{"formula": "Sn4C3O", "sg": "Cmmm", "xc": "SevenNet-0 (machine-learned potential)", "remark": "doubtful: it relaxed to a cell whose proportions differ from the given one's by over 8%", "lowest optical phonon at the zone centre (negative if imaginary) [cm⁻¹]": -308.2}
{"formula": "Zr2Ti2BiSb", "sg": "I4mm", "xc": "r2SCAN", "lowest optical phonon at the zone centre (negative if imaginary) [cm⁻¹]": 71.94}
{"formula": "Rb₃KHg₂Pb₂", "sg": "Pm", "xc": "PBEsol", "lowest optical phonon at the zone centre (negative if imaginary) [cm⁻¹]": 26.97}
{"formula": "Fe₂Co₃Ge", "sg": "C2/m", "xc": "PET-OMat-S (machine-learned potential)", "lowest optical phonon at the zone centre (negative if imaginary) [cm⁻¹]": 111.2}
{"formula": "Au₂Bi₂O₂SSe", "sg": "P4mm", "xc": "SevenNet-l3i5+D3(BJ) (machine-learned potential)", "lowest optical phonon at the zone centre (negative if imaginary) [cm⁻¹]": -113.8}
{"formula": "CH₂ClI", "sg": "Pna2₁", "case": "at 2 GPa", "xc": "r2SCAN+D3(BJ)", "lowest optical phonon at the zone centre (negative if imaginary) [cm⁻¹]": 16.88}
{"formula": "In5AlP4Bi2", "sg": "P3m1", "xc": "SevenNet-l3i5 (machine-learned potential)", "lowest optical phonon at the zone centre (negative if imaginary) [cm⁻¹]": 14.18}
{"formula": "C₄H₄N₈", "sg": "P2₁/c", "case": "at 6 GPa", "xc": "r2SCAN+D3(BJ)", "lowest optical phonon at the zone centre (negative if imaginary) [cm⁻¹]": 49.78}